First-principles data

formula, system, theory, remark, decadic logarithm of the rate of passage over the barrier (s⁻¹ per empty site) starting from gas at 1 Torr and 100 °C, decadic logarithm of the rate of passage over the barrier (s⁻¹ per empty site) starting from gas at 1 Torr and 200 °C, decadic logarithm of the rate of passage over the barrier (s⁻¹ per empty site) starting from gas at 1 Torr and 300 °C, decadic logarithm of the rate of passage over the barrier (s⁻¹ per empty site) starting from gas at 1 Torr and 400 °C, common logarithm of the rate coefficient in s⁻¹ for reaction from the adsorbed state at T = 100 °C, common logarithm of the rate coefficient in s⁻¹ for reaction from the adsorbed state at T = 200 °C
α-cristobalite SiO2(101) with 4.9 single silanols per nm², "reaction O-InEt2* + NH3 → O-InEt(NH2)* + C2H6 (co-reactant's ligand exchange; following O-H* + InEt3 → O-InEt2* + C2H6; the grafted In is bonded to one O and one OH of the surface), 1.63 nm² cell", transition-state theory on rev-vdW-DF2//r2SCAN+rVV10, r2SCAN+rVV10 missed its lab check on barriers; a lower path may exist, -2.3, -1.3, -0.5, 0.0, -0.7, 2.2